Computed values

When the (10-12) surface of BaMg2P2 [P-3m1] is calculated with r2SCAN+rVV10, the surface formation energy is 0.85 J m⁻².

When the (321) facet of Cr4Mo5 [I4/mmm, #139] (ISPIN = 1) is calculated with DFT-LDA, the surface formation energy is 3.42 J m⁻².

When the (122) facet of Ga4Fe3V9 [Pm, #6] is calculated with r²SCAN, the surface formation energy is 2.18 J m⁻².

We ran r²SCAN on the (331) facet of Be26SbSe27 [F-43m, #216] and found that its surface formation energy is 0.48 J m⁻².

We ran r²SCAN on the (102) facet of Mo5B3 [I4/mcm, #140] and found that its surface formation energy is 3.09 J m⁻².

We ran r2SCAN+rVV10 on the (102) surface of Al2BiSb [I-42d] and found that its surface formation energy is 0.67 J m⁻².

We ran r²SCAN on the (001) facet of SnRhS [P21/c, #14] and found that its surface formation energy is 0.93 J m⁻².

We ran r2SCAN+rVV10 on the (121) facet of Cd7PtSb16 [I222, #23] (remark: perhaps lowered by a distortion) and found that its surface formation energy is 0.41 J m⁻².